Simulation summary

According to r2SCAN ΔSCF on r2SCAN+rVV10 geometries, a surface In atom (bonded to 5 O, and to O of the adsorbate; 0.9 Å below the adsorbate-free surface's top heavy atom) beside intact adsorbed MeOH on bare bixbyite In2O3(111) (coverage 0.56 per nm²) has an E<sub>B</sub>(In 3d5/2) − E<sub>B</sub>(substrate In 3d5/2) of -0.10 eV, an initial-state contribution to the substrate-referenced indium 3d5/2 binding-energy shift of -0.25 eV and a final-state (screening) contribution to the In 3d5/2 binding energy shift from the substrate line of 0.15 eV. At the r2SCAN ΔSCF on r2SCAN+rVV10 geometries level, an In atom (in C2H6In; bonded to 2 C, and to 4 W of the surface) of the adsorbed product of the step InMe3 → InMe2* + Me* on bare W(110) (coverage 0.88 per nm²) (remark: not checked against measurements; the product may have lower forms) shows a work-function-corrected In 3d5/2 core-level shift relative to In bonded to 3 C in gaseous InMe3 (adsorbate-free surface Φ added) of -2.15 eV, an initial-state part of the In 3d5/2 shift (relative to In bonded to 3 C in gaseous InMe3, after adding the adsorbate-free surface's work function) of 0.89 eV and a final-state (screening) part of the In 3d5/2 shift (relative to In bonded to 3 C in gaseous InMe3, after adding the adsorbate-free surface's work function) of -3.04 eV. According to HSE06 ΔSCF on r2SCAN+rVV10 geometries, a surface In atom (bonded to 2 As, and to 2 O of the adsorbate; 0.7 Å below the adsorbate-free surface's top heavy atom) beside intact adsorbed RuO4 on bare In0.5Ga0.5As(110) (coverage 0.69 per nm²) (remark: its lab check passed, but had no case like this; the alloy is an ordered stand-in; a bond of the surface opens) has an E<sub>B</sub>(In 3d5/2) − E<sub>B</sub>(substrate In 3d5/2) of 0.49 eV. At the r2SCAN ΔSCF on r2SCAN+rVV10 geometries level, an In atom (in CH3In; bonded to C, and to 2 Si of the surface) of reacted InMe3 (split into CH3In (on Si) and 2 × CH3 (on Si)) on bare Si(111), with adatoms and rest atoms (2×2) (coverage 0.65 per nm²) (remark: not checked against measurements; the real surface's full reconstruction is left out; other products may be lower) shows an In 3d5/2 binding energy shift relative to In bonded to 3 C in gas-phase trimethylindium of -1.87 eV, an initial-state contribution to the In 3d5/2 core-level shift relative to In bonded to 3 C in gaseous InMe3 of 0.78 eV and a screening part of the In 3d5/2 shift with respect to In bonded to 3 C in gaseous trimethylindium of -2.65 eV. At the HSE06 ΔSCF on r2SCAN+rVV10 geometries level, an In atom (in C4H12InN2; bonded to 2 N, and to 2 O of the surface) of the adsorbed product of the step O-H* + In(NMe2)3 → O-In(NMe2)2* + HNMe2 on ZnO(0001) (wurtzite, hydroxylated, 5.6 bridging OH/nm²) (surface coverage 0.92 nm⁻²) (remark: not checked against measurements; the slab has an unscreened polarization field; the product may have lower forms) shows a core-level In 3d5/2 binding-energy shift (relative to In bonded to 3 N in gaseous In(NMe2)3) of -3.25 eV.